Simulation summary

amorphous Al2O3 on an amorphous In3GaZn2O8 substrate, Zn atom (bonded to 4 O at 1.90 to 2.02 Å; 3.4 Å from the defect's centre; 1.9 Å into the amorphous In3GaZn2O8 from the interface) at an O vacancy with added 2 H (charge +4; 2.3 Å into the amorphous In3GaZn2O8 from the interface) in a stack | HSE06 ΔSCF (remark: atoms' shifts narrowly missed their lab check; one small model of the interface; includes a wider rearrangement of the stack; an unsure alignment; the passivant doesn't stay bonded at the defect; the defect has rebonded away from its first site) | core-level Zn 2p binding-energy shift (relative to the same atom without the defect) 0.15 eV
amorphous HfO2 on amorphous InGaZn4O7, Zn atom (bonded to 4 O at 1.91 to 2.07 Å; 2.3 Å from the defect's centre; 1.5 Å into the amorphous HfO2 from the interface) at an O vacancy (charge +2; 3.1 Å into the amorphous HfO2 from the interface) in a stack | r²SCAN ΔSCF on HSE06 geometries (remark: atoms' shifts narrowly missed their lab check; one small model of the interface; includes a wider rearrangement of the stack) | core-level Zn 2p binding-energy shift (relative to the same atom without the defect) 0.43 eV
amorphous phase of In-Ga-Zn-O with 3:2:1 cation stoichiometry, Zn atom (neighbours O at 1.85, 1.92 and 1.94 Å; nearest metal Ga at 2.90 Å; 2.46 Å from the defect) at an O vacancy (charge +2; the missing O was bonded to 3 In and 1 Zn; nearest metals In at 2.3 Å, In at 2.3 Å, Zn at 2.5 Å, In at 2.5 Å and Ga at 3.4 Å) | HSE06 ΔSCF on r²SCAN geometries (remark: not checked against measurements; a learned potential made the glass; includes a lasting rearrangement of the glass; without the cell's charged background, about 0.2 eV higher per unit of positive charge) | core-level Zn 2p binding-energy shift (relative to its element's mean in the defect-free film) 0.78 eV
In-Zn-O in the amorphous phase (In:Zn at. ratio 1:3), Zn atom (neighbours O at 1.92, 1.94 and 2.01 Å; H at 1.70 Å; nearest metal Zn at 2.70 Å; 1.7 Å from the defect) at an O vacancy holding one H (charge +1; as H on metal; the missing O was bonded to 2 In and 2 Zn; nearest metals Zn at 1.9 Å, Zn at 2.2 Å, In at 2.4 Å, In at 2.4 Å and Zn at 3.1 Å) | r²SCAN ΔSCF (remark: not checked against measurements; a learned potential made the glass; without the cell's charged background, about 0.2 eV higher per unit of positive charge) | core-level Zn 2p binding-energy shift (relative to its element's mean in the defect-free film) 0.56 eV
In-Zn-O in the amorphous phase (In:Zn at. ratio 2:1), Zn atom (neighbours O at 1.91, 1.93, 1.96 and 2.18 Å; nearest metal Zn at 2.93 Å), defect-free, quenched sample 5 | LAK ΔSCF on r²SCAN geometries (remark: not checked against measurements; a learned potential made the glass) | core-level Zn 2p binding-energy shift (relative to its element's mean in the defect-free film) -0.14 eV
Ga-Zn-O in the amorphous phase (Ga:Zn at. ratio 1:2), Zn atom (neighbours O at 1.89, 1.92, 1.98 and 2.06 Å; nearest metal Zn at 3.00 Å; 2.43 Å from the defect) at interstitial H (charge +1; as a hydroxyl; nearest metals Ga at 2.3 Å, Zn at 2.4 Å, Ga at 2.4 Å, Ga at 2.6 Å and Zn at 2.7 Å) | HSE06 ΔSCF on r²SCAN geometries (remark: not checked against measurements; a learned potential made the glass; without the cell's charged background, about 0.2 eV higher per unit of positive charge) | core-level Zn 2p binding-energy shift (relative to its element's mean in the defect-free film) 0.13 eV
amorphous phase of In-Ga-Zn-O with 1:3:6 cation stoichiometry, Zn atom (neighbours O at 1.88, 1.93 and 1.99 Å; nearest metal Zn at 2.73 Å; 3.28 Å from the defect) at an O vacancy (charge +2; the missing O was bonded to 2 Ga and 1 Zn; nearest metals Ga at 1.8 Å, Zn at 1.9 Å, Ga at 2.7 Å, In at 3.1 Å and Zn at 3.1 Å) | LAK ΔSCF on r²SCAN geometries (remark: not checked against measurements; a learned potential made the glass; without the cell's charged background, about 0.2 eV higher per unit of positive charge) | core-level Zn 2p binding-energy shift (relative to its element's mean in the defect-free film) 1.01 eV
amorphous SiO2 on an amorphous InGaZnO4 substrate, Zn atom (bonded to 4 O at 1.92 to 2.08 Å; 4.5 Å from the defect's centre; 1.4 Å into the amorphous SiO2 from the interface) at an O vacancy with added N (charge +5; 2.1 Å into the amorphous InGaZnO4 from the interface) in a stack | r²SCAN ΔSCF on HSE06 geometries (remark: atoms' shifts narrowly missed their lab check; one small model of the interface; includes a wider rearrangement of the stack; an unsure alignment; atoms move off their sites; the passivant doesn't stay bonded at the defect) | core-level Zn 2p binding-energy shift (relative to the same atom without the defect) 1.83 eV